Simulation summary

When Mo7TaHf4 (space group R-3m, No. 166) is calculated with anisotropic Eliashberg theory in PBEsol, with spin-orbit coupling, the superconducting critical temperature from the anisotropic Eliashberg equations with spin-orbit interaction is 0.0 K.